Computed values

Q: What does DFT (r2SCAN) give for ordered Cs0.25K0.75Br in #229?
A: The hole mass (harmonic mean over directions) is 1.469 m_e.

Q: What does DFT-PBEsol give for LaGdY10 in #8?
A: The volume is 32 Å³ per atom.

Task: estimate the DFT-PBE result for ordered Ge0.75Si0.25 in #166 (biaxially strained by +1% in the (0001) plane ({111} in cubic notation)).
Answer: lattice constant a 4.057 Å and lattice constant c 39.13 Å

Q: What does r²SCAN+D3(BJ) give for a CdSbS2Br(010) slab in #12 (3.9 Å slab) (remark: doubtful: it includes the strain energy of another functional's geometry)?
A: The surface energy is 0.3 J/m².

Task: estimate the DFT (r2SCAN) result for an ordered LiCl0.75Br0.25(010) slab in #12 (3.6 Å slab).
Answer: ionization potential 7.2 eV

Task: estimate the PET-OMat-S (machine-learned potential) result for a Pd2InSb(100) slab in #31 (5.9 Å slab).
Answer: surface energy 0.8 J/m²

Q: What does DFT (r2SCAN) give for a neutral Ca-on-Zn antisite (site 2 of 3) in CaZnO2 in P3m1 (36-atom cell, from the pure elements) (remark: doubtful: it includes the strain energy of another functional's geometry)?
A: The formation energy is -3.5 eV.

Task: estimate the WC result for a NiCu(001) slab in #129 (7.0 Å slab).
Answer: work function 4.5 eV